Simulation summary

Cd<sub>4</sub>Ba<sub>9</sub>Sb<sub>8</sub>Te (space group Pmc2<sub>1</sub>)
functional: r2SCAN+rVV10
elastic shear modulus: 20 GPa
Young's modulus (Y): 50 GPa